With DFT-HSE06, we obtain for GeSi3Sn4 (R3m) ([1-100], [0001] shear strain component = +2.25%) (remark: doubtful) a computed bandgap energy of 0.24 eV.

With DFT-PBEsol, we obtain for Mg2RuInGa2 (C2/m) (remark: doubtful: the cell and its end members may not have kept one structure) an energy of mixing ΔE_mix (reference states: Mg2RuGa3 and Mg2RuIn3, both in space group R-3m) of 20.61 meV atom⁻¹.

With HISS, we obtain for Hg2MgTe4Zn (R3m) (remark: without LO-TO splitting) a highest-frequency Γ mode without LO–TO splitting of 269 cm⁻¹.

With DFT-PBEsol, we obtain for CaLiP (P63/mmc) a Debye temperature derived from elastic moduli of 541.6 K.